the first intermediate in the aqueous cleavage of the Si-N bond of Si(NHSiH3)3-NH2 (a cluster model of silicon nitride) by OH⁻ (3 further explicit waters, etchant at 1 mol/L, associative path; at this point: adduct) was studied in B3LYP-D4/C-PCM, where its Si-N bond distance (bond to the leaving group) equals 1.784 Å, its d(Si–O) of the new bond equals 1.864 Å and its ∠(new ligand–central atom–leaving group) equals 89 °.
Within B3LYP-D4/C-PCM, the second transition state for Si–N bond breaking in aqueous silicon nitride etching by H2O with the aid of H3PO4 (cluster model Si(NH2)2F-NH2) (3 further explicit waters, etchant at 1 mol/L, associative path; at this point: 2 H transfers) is found to have a Si-N bond distance (bond to the leaving group) of 1.790 Å and a magnitude of the imaginary vibrational frequency of 925 1/cm.
Within B3LYP-D4/C-PCM, the fifth transition state in the aqueous cleavage of the Si-N bond of Si(NH2)3-NHSi(OH)3 (a cluster model of silicon nitride) by water (helped by H3PO4) (3 further explicit waters, etchant at 1 mol/L, associative path; at this point: 2 H transfers) is found to have a Si-N bond distance (bond to the leaving group) of 1.787 Å and a magnitude of the imaginary vibrational frequency of 663 1/cm.
the transition state of the gas-phase reaction Si(CH3)3(N(CH3)2) + SiF(OH)(OSiH3)2 → Si(CH3)3(OSiF(OSiH3)2) + HN(CH3)2 (singlet path; second reactant: a molecular model of a silanol beside a fluoride; surface modeled: silica) was studied in ωB97X-D3(BJ), where its interatomic distance R(Si-N) of the cleaving bond equals 1.91 Å, its MBO(Si–N) for the breaking bond equals 0.74, its interatomic distance R(H-O) of the cleaving bond equals 1.67 Å, its MBO(H–O) for the breaking bond equals 0.11, its bond-forming Si···O distance equals 2.31 Å and its Si–O Mayer bond order (forming bond) equals 0.28.
the first transition state in the aqueous cleavage of the Si-N bond of Si(NH2)3-NHSiH3 (a cluster model of silicon nitride) by water (helped by NH4⁺) (3 further explicit waters, etchant at 1 mol/L, associative path; at this point: Si-O forms and H transfer) was studied in B3LYP-D4/C-PCM, where its Si-N bond distance (bond to the leaving group) equals 1.705 Å, its magnitude of the imaginary vibrational frequency equals 79 1/cm, its d(Si–O) of the forming bond equals 2.647 Å and its ∠(forming bond, bond to LG) equals 85 °.
the third intermediate in the aqueous cleavage of the Si-N bond of Si(NHSiH3)3-NH2 (a cluster model of silicon nitride) by NH2O⁻ (3 further explicit waters, etchant at 1 mol/L, associative path; at this point: adduct) was studied in B3LYP-D4/C-PCM, where its Si-N bond distance (bond to the leaving group) equals 2.111 Å.
Within B3LYP-D4/C-PCM, the first intermediate of Si-N bond cleavage by OH⁻ in the silicon nitride cluster model Si(NH2)F2-NH2 in aqueous solution (3 further explicit waters, etchant at 1 mol/L, associative path; at this point: adduct) is found to have a Si-N bond distance (bond to the leaving group) of 1.757 Å, a d(Si–O) of the new bond of 1.689 Å and a ∠(new ligand–central atom–leaving group) of 119 °.
the first transition state (TS1) for OH⁻ attack on Si(NH2)3-NHSi(CH3)3 (a cluster representing SiCN) leading to Si–N bond rupture in water (3 further explicit waters, etchant at 1 mol/L, associative path; at this point: Si-O forms) was studied in B3LYP-D4/C-PCM, where its Si-N bond distance (bond to the leaving group) equals 1.744 Å, its magnitude of the imaginary vibrational frequency equals 171 1/cm, its d(Si–O) of the forming bond equals 2.375 Å and its ∠(forming bond, bond to LG) equals 80 °.
Within B3LYP-D4/C-PCM, the second transition state for hydrolysis of the Si–N bond in the SiCN cluster model Si(OH)3-NHCH3 in water (3 further explicit waters, in pure water, associative path; at this point: 2 H transfers) is found to have a Si-N bond distance (bond to the leaving group) of 1.949 Å and a magnitude of the imaginary vibrational frequency of 821 1/cm.
the third transition state in the aqueous cleavage of the Si-N bond of Si(NH2)3-NH2 (a cluster model of silicon nitride) by HF2⁻ with NH4⁺ (3 further explicit waters, etchant at 1 mol/L, its parts already together, associative path; at this point: Si-N breaks) was studied in B3LYP-D4/C-PCM, where its Si-N bond distance (bond to the leaving group) equals 3.085 Å and its magnitude of the imaginary vibrational frequency equals 94 1/cm.
Within B3LYP-D4/C-PCM, the first intermediate of Si-N bond cleavage by HF2⁻ in the silicon nitride cluster model Si(NH2)2(OH)-NHSiH3 in aqueous solution (3 further explicit waters, etchant at 1 mol/L, associative path; at this point: adduct) is found to have a Si-N bond distance (bond to the leaving group) of 1.737 Å, a d(Si–F) of the new bond of 1.729 Å and a ∠(new ligand–central atom–leaving group) of 91 °.
the third transition state in the aqueous cleavage of the Si-N bond of Si(NH2)3-NH2 (a cluster model of silicon nitride) by water (helped by HF) (3 further explicit waters, etchant at 1 mol/L, associative path; at this point: 2 H transfers) was studied in B3LYP-D4/C-PCM, where its Si-N bond distance (bond to the leaving group) equals 1.805 Å and its magnitude of the imaginary vibrational frequency equals 546 1/cm.
the third intermediate in the aqueous cleavage of the Si-N bond of Si(OH)2F-NHSiH3 (a cluster model of silicon nitride) by OH⁻ (3 further explicit waters, etchant at 1 mol/L, associative path; at this point: adduct) was studied in B3LYP-D4/C-PCM, where its Si-N bond distance (bond to the leaving group) equals 2.082 Å.
the first intermediate in the aqueous cleavage of the Si-N bond of Si(NH2)2F-NHSiH3 (a cluster model of silicon nitride) by H2O2 (keeping its O-O bond) (3 further explicit waters, etchant at 1 mol/L, associative path; at this point: adduct) was studied in B3LYP-D4/C-PCM, where its Si-N bond distance (bond to the leaving group) equals 1.730 Å, its d(Si–O) of the new bond equals 1.953 Å and its ∠(new ligand–central atom–leaving group) equals 88 °.
the third intermediate in the aqueous cleavage of the Si-N bond of Si(OSiH3)3-NHSiH3 (a cluster model of silicon oxynitride) by F⁻ (3 further explicit waters, etchant at 1 mol/L, associative path; at this point: adduct) was studied in B3LYP-D4/C-PCM, where its Si-N bond distance (bond to the leaving group) equals 2.024 Å, its d(Si–F) of the new bond equals 1.713 Å and its ∠(new ligand–central atom–leaving group) equals 85 °.
gaseous Si(NMe2)2(OEt) (name: bis(dimethylamido)(ethoxo)silicon) was studied in ωB97X-D3(BJ), where its distance between the central Si atom and a coordinating N atom equals 1.722 Å, its internuclear separation R(Si–O) equals 1.661 Å, its N–Si–N angle equals 108 °, its minimum bond angle θ(N–Si–O) equals 103 ° and its max. bond angle N-Si-O equals 116 °.